First-principles data

* orthorhombic CsCuO (Cmcm): r2SCAN+rVV10 E_f -1.09 eV atom⁻¹